Calculated properties

CsI$_{6}$KPd (F-43m) by r²SCAN -> net moment 0.00 μB/atom
LiBa2AgO4 (I4/mmm) by r²SCAN+rVV10 -> net moment 0.00 μB/atom
BSbZr$_{2}$ (P6$_{3}$/mmc) by r²SCAN+rVV10 -> net moment 0.00 μB/atom
Ba2SrF6 (Immm) by HSE -> net moment 0.00 μB/atom
rhombohedral antimony telluride by r²SCAN+rVV10 -> net moment 0.00 μB/atom
F$_{6}$Hg$_{2}$Pb (Immm) by r²SCAN -> net moment 0.00 μB/atom
AuGaZn (F-43m) by r²SCAN -> net moment 0.00 μB/atom
O$_{6}$PtSr$_{2}$Ti (I4/m) by r²SCAN -> net moment 0.00 μB/atom
double perovskite O$_{6}$Sr$_{2}$TeZn (I4/m) by r²SCAN+rVV10 -> net moment 0.00 μB/atom
CsRb2H2(BH4) (P3m1) by r²SCAN+rVV10 -> net moment 0.00 μB/atom
Sc3PtCd5 (P-6) by GGA-PBEsol -> net moment 0.00 μB/atom
beta-stannous fluoride (P2$_{1}$2$_{1}$2$_{1}$) by r²SCAN+rVV10 -> net moment 0.00 μB/atom
Cd$_{2}$Cs (P4/nmm) by r²SCAN -> net moment 0.00 μB/atom
Au$_{2}$CaGe$_{2}$ (P4/nmm) by r²SCAN -> net moment 0.00 μB/atom
As$_{4}$La$_{3}$Th (Pm-3m) by r²SCAN -> net moment 0.00 μB/atom
AgCu$_{2}$SbTe$_{4}$ (I-42m) by r²SCAN -> net moment 0.00 μB/atom
Cl$_{6}$NiRb$_{2}$ (I4/mmm) by r²SCAN+rVV10 -> net moment 0.00 μB/atom
Ta2O5 (I4/mmm) by r²SCAN -> net moment 0.00 μB/atom
AlAu$_{2}$Zn (Fm-3m) by r²SCAN -> net moment 0.00 μB/atom
CsF$_{6}$InMg$_{2}$ (Fm-3m) by r²SCAN+rVV10 -> net moment 0.00 μB/atom
NaCuHfSe3 (Cmcm) by r²SCAN+rVV10 -> net moment 0.00 μB/atom
ThIBr (P63/mmc) by rev-vdW-DF2 -> net moment 0.00 μB/atom
ArAs$_{2}$ (P6$_{3}$/mmc) by r²SCAN+D4 -> net moment 0.00 μB/atom
Au$_{3}$RbTe$_{2}$ (P-3m1) by r²SCAN+rVV10 -> net moment 0.00 μB/atom
Heusler GaIr$_{2}$Mn by r²SCAN -> net moment 0.00 μB/atom
CaPPt$_{5}$ (P4/mmm) by r²SCAN -> net moment 0.00 μB/atom
Au$_{3}$La (Pmmn) by r²SCAN+rVV10 -> net moment 0.00 μB/atom
Hg$_{3}$Li (Pm-3m) by r²SCAN -> net moment 0.00 μB/atom
Cs4TiGeO6 (Cmc21) by r²SCAN+rVV10 -> net moment 0.00 μB/atom
AgCa$_{2}$S$_{4}$Y (P2/m) by r²SCAN -> net moment 0.00 μB/atom
Sr2BiTaO6 (P21/c) by HSE -> net moment 0.00 μB/atom
P$_{4}$PdS$_{5}$ (P4$_{2}$/mnm) by r²SCAN+rVV10 -> net moment 0.00 μB/atom